{"compound": "Zr3O3N2", "space_group": "Cmcm, No. 63", "system": "substitutional S impurity at the N site", "method": "DD-RSH-CAM", "(+/-) thermodynamic transition level above the valence band edge [eV]": 4.19, "(+/-) thermodynamic transition level below the conduction band edge [eV]": 0.62, "(-/3-) thermodynamic transition level above the valence band edge [eV]": 4.24, "(-/3-) thermodynamic transition level below the conduction band edge [eV]": 0.57}
{"compound": "bixbyite In2O3", "system": "complex formed by a substitutional Ga impurity at the In site and a F interstitial", "method": "HSE", "remark": "Ga_In–F_i can rearrange into a lower defect", "(0/-) thermodynamic transition level above the valence band edge [eV]": 1.19, "(0/-) thermodynamic transition level below the conduction band edge [eV]": 1.41}
{"compound": "AgZn2GaO4", "space_group": "I-42m, No. 121", "system": "substitutional Si impurity at the Ga site", "method": "r2SCAN with HSE06 band edges", "remark": "further charges may be stable", "(+/0) thermodynamic transition level above the valence band edge [eV]": 1.62, "(+/0) thermodynamic transition level below the conduction band edge [eV]": 0.03}
{"compound": "LiNbO3-type MgTiO3", "space_group": "R3c", "system": "O vacancy", "method": "DD-RSH-CAM", "remark": "further charges may be stable", "(2+/+) thermodynamic transition level above the valence band edge [eV]": 4.48, "(2+/+) thermodynamic transition level below the conduction band edge [eV]": 1.97, "(+/0) thermodynamic transition level above the valence band edge [eV]": 5.11, "(+/0) thermodynamic transition level below the conduction band edge [eV]": 1.35}
{"compound": "PrInO3", "space_group": "Pnma, No. 62", "system": "substitutional F impurity at the O site, Wyckoff position 4c at (0.45, 0.25, 0.62)", "method": "HSE", "remark": "4f levels left out", "(+/0) thermodynamic transition level above the valence band edge [eV]": 4.19, "(+/0) thermodynamic transition level below the conduction band edge [eV]": 0.01}
{"compound": "In7GaP8", "space_group": "F-43m, No. 216", "system": "native P interstitial", "method": "HSE", "(+/0) thermodynamic transition level above the valence band edge [eV]": 0.84, "(+/0) thermodynamic transition level below the conduction band edge [eV]": 0.57, "(0/-) thermodynamic transition level above the valence band edge [eV]": 1.35, "(0/-) thermodynamic transition level below the conduction band edge [eV]": 0.06}
{"compound": "Ca2P2S6", "space_group": "P21/c, No. 14", "system": "substitutional Br impurity at the S site, 4e (0.38, 0.01, 0.76)", "method": "HSE", "remark": "further charges may be stable", "(+/-) thermodynamic transition level above the valence band edge [eV]": 2.24, "(+/-) thermodynamic transition level below the conduction band edge [eV]": 1.99}
{"compound": "Cs3Pr2PmS6", "space_group": "C2/m, No. 12", "system": "substitutional N impurity at the S site, Wyckoff 8j, x = 0.23, y = 0.34, z = 0.69", "method": "r2SCAN+rVV10 with HSE06 band edges", "remark": "further charges may be stable; 4f levels left out", "(2+/+) thermodynamic transition level above the valence band edge [eV]": 1.03, "(2+/+) thermodynamic transition level below the conduction band edge [eV]": 1.97, "(+/-) thermodynamic transition level above the valence band edge [eV]": 1.03, "(+/-) thermodynamic transition level below the conduction band edge [eV]": 1.97}
{"compound": "A-La2O3", "system": "complex formed by a substitutional N impurity at the O site and a H interstitial", "method": "r²SCAN", "(0/2-) thermodynamic transition level above the valence band edge [eV]": 3.34}
{"compound": "4H-ZnS", "space_group": "P63mc", "system": "S on Zn's site, site 2b at 1/3 2/3 0.25", "method": "DD-RSH-CAM", "(2+/+) thermodynamic transition level above the valence band edge [eV]": 0.66, "(2+/+) thermodynamic transition level below the conduction band edge [eV]": 3.46, "(+/0) thermodynamic transition level above the valence band edge [eV]": 1.19, "(+/0) thermodynamic transition level below the conduction band edge [eV]": 2.94, "(0/-) thermodynamic transition level above the valence band edge [eV]": 2.53, "(0/-) thermodynamic transition level below the conduction band edge [eV]": 1.59}
{"compound": "Ca4MgSi2N6", "space_group": "Fddd, No. 70", "system": "substitutional Li impurity at the Mg site", "method": "r2SCAN with HSE06 band edges", "remark": "further charges may be stable", "(0/-) thermodynamic transition level above the valence band edge [eV]": 0.58, "(0/-) thermodynamic transition level below the conduction band edge [eV]": 3.06}
{"compound": "MgHg2S3", "space_group": "Cmc21", "system": "Hg on S's site", "method": "DD-RSH-CAM", "(2+/+) thermodynamic transition level above the valence band edge [eV]": 2.13, "(2+/+) thermodynamic transition level below the conduction band edge [eV]": 0.08, "(+/0) thermodynamic transition level above the valence band edge [eV]": 2.13, "(+/0) thermodynamic transition level below the conduction band edge [eV]": 0.08}
{"compound": "Rb2AgAs3Se6", "space_group": "P21/c, No. 14", "system": "substitutional Pr impurity at the Ag site", "method": "DD-RSH-CAM", "remark": "further charges may be stable; 4f levels left out", "(2+/0) thermodynamic transition level above the valence band edge [eV]": 0.93, "(2+/0) thermodynamic transition level below the conduction band edge [eV]": 1.70}
{"compound": "MgZnSe2", "space_group": "Pmn21", "system": "interstitial Se", "method": "HSE", "(+/0) thermodynamic transition level above the valence band edge [eV]": 0.45, "(+/0) thermodynamic transition level below the conduction band edge [eV]": 2.55, "(0/2-) thermodynamic transition level above the valence band edge [eV]": 2.79, "(0/2-) thermodynamic transition level below the conduction band edge [eV]": 0.22}
{"compound": "Sr3MgPtO6", "space_group": "R-3c, No. 167", "system": "substitutional Li impurity at the Sr site", "method": "r2SCAN with HSE06 band edges", "remark": "further charges may be stable", "(0/-) thermodynamic transition level above the valence band edge [eV]": 0.87, "(0/-) thermodynamic transition level below the conduction band edge [eV]": 3.62}
{"compound": "ZB InP", "system": "complex formed by P on the In site and a substitutional Sn impurity at the In site", "method": "r²SCAN", "(3+/2+) thermodynamic transition level above the valence band edge [eV]": 0.26, "(2+/+) thermodynamic transition level above the valence band edge [eV]": 0.44}
{"compound": "Ba2SrO3", "space_group": "Immm", "system": "K on Ba's site", "method": "r2SCAN with HSE06 band edges", "remark": "further charges may be stable", "(0/-) thermodynamic transition level above the valence band edge [eV]": 0.41, "(0/-) thermodynamic transition level below the conduction band edge [eV]": 3.13}
{"compound": "C14H14N12O6Zn", "space_group": "P-1, No. 2", "system": "vacancy on the H sublattice, on the 2i (0.1, 0.56, 0.29) site", "method": "HSE", "(+/0) thermodynamic transition level above the valence band edge [eV]": 0.51, "(+/0) thermodynamic transition level below the conduction band edge [eV]": 3.64, "(0/-) thermodynamic transition level above the valence band edge [eV]": 3.17, "(0/-) thermodynamic transition level below the conduction band edge [eV]": 0.97}
{"compound": "YIrF6", "space_group": "R-3, No. 148", "system": "vacancy on the F sublattice", "method": "DD-RSH-CAM", "(+/0) thermodynamic transition level above the valence band edge [eV]": 3.20, "(+/0) thermodynamic transition level below the conduction band edge [eV]": 5.11, "(0/-) thermodynamic transition level above the valence band edge [eV]": 5.22, "(0/-) thermodynamic transition level below the conduction band edge [eV]": 3.08}
{"compound": "CdZn4Te4Se", "space_group": "Imm2, No. 44", "system": "substitutional Li impurity at the Cd site", "method": "HSE", "(0/-) thermodynamic transition level above the valence band edge [eV]": 0.04, "(0/-) thermodynamic transition level below the conduction band edge [eV]": 1.98}
{"compound": "C16H17N3O4", "space_group": "P-1, No. 2", "system": "vacancy on the H sublattice, on the 2i (0.19, 0.44, 0.7) site", "method": "DD-RSH-CAM", "remark": "further charges may be stable", "(0/-) thermodynamic transition level above the valence band edge [eV]": 2.43, "(0/-) thermodynamic transition level below the conduction band edge [eV]": 1.47}
{"compound": "HfZrO4", "space_group": "Pc", "system": "Si on Hf's site next to Ta on Hf's site, an ordered alloy", "method": "r²SCAN", "(2+/+) thermodynamic transition level above the valence band edge [eV]": 0.13, "(+/-) thermodynamic transition level above the valence band edge [eV]": 4.02}
{"compound": "matlockite-type SrClF", "system": "native Cl interstitial", "method": "DD-RSH-CAM", "remark": "further charges may be stable", "(+/-) thermodynamic transition level above the valence band edge [eV]": 3.64, "(+/-) thermodynamic transition level below the conduction band edge [eV]": 5.77}
{"compound": "3R-AgScO2", "system": "H interstitial", "method": "DD-RSH-CAM", "(+/-) thermodynamic transition level above the valence band edge [eV]": 3.20, "(+/-) thermodynamic transition level below the conduction band edge [eV]": 1.04}